Computed values

Compound & Symmetry & Case & Functional & Remark & Result \\
\hline
CaPtTe & I41md & - & r²SCAN & doubtful: two programs disagree under PBEsol & unit-cell edge length c 16.12 angstrom \\
TiAg & No. 123 & - & r²SCAN & without LO-TO splitting & ω$_{max}$(Γ) 213 cm-1 \\
WInO4 & P21/c & -2.4% uniaxial strain along [100] & SevenNet-0 (machine-learned potential) & without LO-TO splitting & ω$_{max}$(Γ) 722 cm-1 \\
K3HCl2 & P-3m1 & +0.75% uniaxial strain along [11-20] & GGA-PBEsol & - & volume 28 A^3/atom \\
FrLiHgS$_2$ & No. 119 & - & r²SCAN & - & lowest ω$_{opt}$(Γ) (< 0 if imaginary) 39.11 cm-1; mean electronic dielectric constant ε$_∞$ 5.160; mean long-wavelength refractive index 2.272 \\
Mo$_2$PdTe$_3$Se$_3$ & No. 146 & - & LDA & doubtful: it includes the strain energy of another functional's geometry & enthalpy of formation -0.1 eV/atom \\
NbCo$_2$Si$_2$ & No. 139 & - & SevenNet-0 (machine-learned potential) & - & volume 13 A^3/atom \\
W$_2$Al & No. 140 & - & PET-MAD-S 1.6 (machine-learned potential) & - & B$_0$ 225 GPa \\
Li$_3$AgBr$_3$I & No. 8 & - & r²SCAN & - & volume 28 A^3/atom \\
Ge$_3$Sn & No. 160 & - & revTPSS & - & DOS within ~0.2 eV of E$_F$ 0.058 states/eV per atom \\
Al$_4$GaN$_5$ & No. 166 & - & CAM-B3LYP & - & volume 8 A^3/atom \\
Ni$_2$GeO$_6$ & No. 12 & constrained to the Pd$_2$GeO$_6$ lattice & LDA & - & calculated bandgap 0.7 eV \\